r²SCAN gives FeCaSi2O6 hedenbergite (-0.75% uniaxial strain along [001]) a largest single-site spin moment (m_max) of 3.679 μB, an E_strained − E_unstrained of 0.186 meV atom⁻¹ and a σ_uniaxial (tensile > 0) of -1.217 GPa. GGA-PBE predicts that a two-dimensional structure of Sb2SeTe2 (-1% biaxial strain in its plane) (remark: doubtful) has an ionization energy of 5.5 eV.